Computed values

Crystal & Symmetry & System & Theory & Remark & Magnetic moment per atom [μ_B/atom] \\
\hline
tetragonal Al$_{4}$CoPt$_{2}$ & P4/mmm & - & HISS & - & 0.23 \\
hexagonal PtSnU & P$\bar{6}$2m & +1.5% uniaxial deformation along [1$\bar{1}$00] & HISS & - & 1.04 \\
trigonal ClEu$_{2}$H$_{3}$ & P$\bar{3}$m1 & +2.4% biaxial strain parallel to (0001), zero out-of-plane strain & DFT (r2SCAN) & - & 2.33 \\
monoclinic CaGaIrO$_{6}$Sr & Cm & uniaxially strained by +2% along [001], zero transverse strain & hybrid DFT (HSE06) & - & 0.20 \\
NiCo2Sn2 & Pmma & - & DFT (r2SCAN) & - & 0.22 \\
CoPt2Ni5 & Cmmm & - & DFT (r2SCAN) & - & 0.83 \\
tetragonal Al$_{2}$Co$_{3}$Fe & P4/mmm & +0.5% uniaxial deformation along [001] & WC & - & 0.85 \\
Cu2CrGaO4 & P-3m1 & spins up-up-down & DFT (PBEsol) & - & 0.12 \\
monoclinic F$_{6}$FeK$_{2}$Rb & P2$_{1}$/c & - & PBE+U & - & 0.50 \\
tetragonal Ag$_{2}$NiPd$_{9}$ & P4/mmm & biaxial ε$_{∥}$ = -1%, (001) plane & DFT (PBEsol) & doubtful: the k-mesh, or the interpolation on it, may be too coarse & 0.12 \\
trigonal Pt$_{2}$Re$_{2}$Se$_{5}$Te$_{3}$ & P3m1 & - & r2SCAN+D3(BJ) & doubtful & 0.12 \\
rhombohedral Co$_{2}$Fe$_{3}$Zn$_{3}$ & R3m & pressurized to 3 GPa & DFT (PBEsol) & - & 1.03 \\